compound	symmetry	system	theory	remark	formation energy per atom [eV atom⁻¹]
Ni₄Pt₃Fe₅	Pm	-	DFT-r2SCAN	doubtful: it includes the strain energy of another functional's geometry	-0.19
CsRbPbSnCl6	P2/m	-	PET-OMat-S (machine-learned potential)	-	-1.65
NbTi₄N₅	I4/m	-	DFT-PBE	-	-1.60
Al₂In₄B₂Sb₃As₅	Amm2	-	DFT-PBEsol	doubtful: it includes the strain energy of another functional's geometry	0.03
ordered Al₀.₂₅In₀.₇₅Sb	Pm3̄m	-	DFT-PBEsol	-	0.04
Bi2TaNb3Ge4Sb2	I4mm	-	DFT-r2SCAN	doubtful: it includes the strain energy of another functional's geometry	-0.20
AlB2N2P	Imm2	-	DFT-PBEsol	-	-0.70
AlAgKF₅	Pmmm	-	DFT-PBEsol	-	-2.72
ordered Na₂Ba₀.₅Sr₀.₅CdSb₂	Pm	-	SevenNet-l3i5 (machine-learned potential)	-	-0.63
NiHfGe₂	Pmn2₁	-	DFT-PBE	doubtful: it includes the strain energy of another functional's geometry	-0.35
BaSe₂	C2/c	-	MS2	doubtful: it includes the strain energy of another functional's geometry	-1.54
Zn₂Mg₂Si₄P₅N₃	P1	-	SevenNet-l3i5 (machine-learned potential)	-	-0.50
Li6La2C2SeS	Cm	-	AM05	doubtful: it includes the strain energy of another functional's geometry	-0.57
TiAsTe	Immm	-	PET-OMAD-S (machine-learned potential)	-	-0.75
ordered HfSSe₀.₅Te₀.₅	Pm	-	DFT (LDA)	doubtful: it includes the strain energy of another functional's geometry	-1.37
ordered In₀.₅Ga₀.₅Se₀.₇₅S₀.₂₅	-	2D form	PET-OMAD-S (machine-learned potential)	-	-0.49
SnZr₂HfS₈	Cm	2D form, 1-layer-thick film	r2SCAN+D3(BJ)	-	-1.45
ordered SnS₀.₅Te₀.₂₅Se₀.₂₅	-	2D form	DFT-PBEsol	doubtful: it includes the strain energy of another functional's geometry	-0.27
AgTi₃	Pm3̄m	-	DFT-PBEsol	-	0.06
HfGeO₄	Cmmm	-	DFT (LDA)	-	-2.86
SnZrHf₂O₈	Immm	-	LAK	doubtful: it includes the strain energy of another functional's geometry	-3.40
FeLaSi	P4/nmm	-	DFT-PBE	doubtful: it includes the strain energy of another functional's geometry	-0.58
VMo2GeSi5	Cm	-	DFT-PBEsol	-	-0.50
YScN₂	C2	-	DFT-PBE	-	-1.74